{"formula": "Li₃Sc₅Ga₃H₅", "sg": "Imm2, no. 44", "xc": "DFT-r2SCAN", "enthalpy of formation [eV/atom]": -0.56}
{"formula": "AgHf₂BO₆", "sg": "P2₁/c, no. 14", "xc": "DFT-r2SCAN", "enthalpy of formation [eV/atom]": -2.87}
{"formula": "SrVO₃", "sg": "P6₃/mmc, no. 194", "xc": "DFT-r2SCAN", "bulk elastic modulus [GPa]": 143}
{"formula": "NbMnAuSnSi", "sg": "Cmc21", "xc": "DFT-r2SCAN", "enthalpy of formation [eV/atom]": -0.25}
{"formula": "Ag2SiO3(O2)", "sg": "P21", "xc": "DFT-r2SCAN", "average volume per atom [Å^3/atom]": 14.4}
{"formula": "ZrSi₃", "sg": "Cmcm, no. 63", "xc": "DFT-r2SCAN", "average volume per atom [Å^3/atom]": 16.9}
{"formula": "PbCu2O3", "sg": "Cmme", "xc": "DFT-r2SCAN", "current spin polarization P (maximized over direction) [%]": 0.00, "largest altermagnetic band splitting [eV]": 0.00, "average altermagnetic spin splitting [eV]": 0.000, "energy by which the lowest altermagnetic ordering is favored over its best non-AM competitor [meV per magnetic atom]": -8.4}
{"formula": "CaY₂O₄", "sg": "I-42d, no. 122", "xc": "DFT-r2SCAN", "mass per unit volume [g cm⁻³]": 5.35, "decomposition energy (negative if stable) [meV per atom]": 95, "cohesion energy [eV/atom]": 6.69}
{"formula": "Mn5Ni5Ga2", "sg": "Amm2", "xc": "DFT-r2SCAN", "shear modulus G [GPa]": 67, "elastic modulus [GPa]": 172}
{"formula": "Ti7Tc3O20", "sg": "I41md", "xc": "r²SCAN+U", "bulk elastic modulus [GPa]": 238}
{"formula": "GaAlTe2", "sg": "Cmc21", "xc": "r²SCANh", "net spin moment [Bohr magnetons per atom]": 0.00}
{"formula": "germanium(II) oxide (GeO)", "sg": "Pnma, no. 62", "xc": "r²SCAN+rVV10", "shear modulus G [GPa]": 26, "elastic modulus [GPa]": 62}
{"formula": "MoMn₄Ru₃", "sg": "P-6m2, no. 187", "case": "(10-10) face", "xc": "DFT-r2SCAN", "γ_surf [J m-2]": 2.20}
{"formula": "VBeSi₄", "sg": "I4/mcm, no. 140", "xc": "DFT-r2SCAN", "enthalpy of formation [eV/atom]": 0.10}
{"formula": "ScTaCo₆", "sg": "Fm-3m, no. 225", "case": "double counting: fixed, bands: pbesol, kelvin: 600", "xc": "PBEsol+DMFT at 600 K with a fixed double counting, paramagnetic", "DMFT gap in the paramagnetic phase [eV]": 0.0, "mass enhancement m*/m from DFT+DMFT": 1.68, "DMFT Sommerfeld coefficient Cel/T per formula unit [mJ/(mol K²)]": 48.0, "largest dynamically screened local magnetic moment along a single axis in the paramagnetic phase (DMFT) [μB]": 0.38, "maximum DMFT instantaneous local moment √⟨m_z²⟩ [μB]": 1.47}
{"formula": "PtGaSi₂", "sg": "P-3m1, no. 164", "xc": "DFT-r2SCAN", "enthalpy of formation [eV/atom]": -0.40}
{"formula": "Pd₂InF₇", "sg": "C222₁, no. 20", "xc": "DFT-r2SCAN", "enthalpy of formation [eV/atom]": -1.93}
{"formula": "PdGeSb2S6", "sg": "C2/m", "xc": "r²SCAN+rVV10", "computed direct gap Eg^dir [eV]": 0.64}
{"formula": "TiCF₇", "sg": "P2₁, no. 4", "xc": "r²SCAN+U+rVV10", "mass per unit volume [g cm⁻³]": 2.96, "decomposition energy (negative if stable) [meV per atom]": 31}
{"formula": "CaNiScO₄", "sg": "Pc, no. 7", "xc": "r²SCAN+U", "enthalpy of formation [eV/atom]": -2.62}
{"formula": "Ge₃MoO₆", "sg": "R-3, no. 148", "xc": "r²SCAN+U", "enthalpy of formation [eV/atom]": -1.70}
{"formula": "Na5SiP3", "sg": "P21/c", "xc": "DFT-HSE06", "enthalpy of formation [eV/atom]": -0.48}
{"formula": "lithium iron(II) arsenate (LiFeAsO₄)", "sg": "I-4, no. 82", "xc": "r²SCAN+U", "remark": "the magnetic order is undecided", "net spin moment [Bohr magnetons per atom]": 0.57}
{"formula": "CrMoF₇", "sg": "Cmcm, no. 63", "xc": "r²SCAN+U+rVV10", "average volume per atom [Å^3/atom]": 14.5}
{"formula": "BeCN₂", "sg": "Cmc2₁, no. 36", "xc": "DFT-HSE06", "computed band gap [eV]": 1.97}
{"formula": "ScW₂Re₂C₄", "sg": "P-3m1, no. 164", "xc": "DFT-r2SCAN", "computed band gap [eV]": 0.00}
{"formula": "SnSi₆", "sg": "P-3m1, no. 164", "xc": "DFT-r2SCAN", "mass per unit volume [g cm⁻³]": 3.17, "decomposition energy (negative if stable) [meV per atom]": 67, "cohesion energy [eV/atom]": 4.40, "electronic density of states at the Fermi level N(EF) [per eV per atom]": 0.11}
{"formula": "InTi₄N₅", "sg": "P-3m1, no. 164", "xc": "DFT-r2SCAN", "enthalpy of formation [eV/atom]": -1.44}
{"formula": "niobium oxide phosphate (NbPO₅)", "sg": "P4₂/m, no. 84", "xc": "DD-RSH-CAM with spin-orbit coupling", "computed minimum direct energy gap less the fundamental gap with the dielectric-dependent range-separated hybrid DD-RSH-CAM [eV]": 0.15}
{"formula": "NiMnSc2O6", "sg": "R3", "xc": "r²SCAN+U", "bulk elastic modulus [GPa]": 185}
{"formula": "VNiSb", "sg": "F-43m, no. 216", "case": "(110) face", "xc": "r²SCAN+rVV10", "work function Φ [eV]": 4.50}
{"formula": "YZnGaO4", "sg": "P31m", "xc": "DFT-r2SCAN", "net spin moment [Bohr magnetons per atom]": 0.00}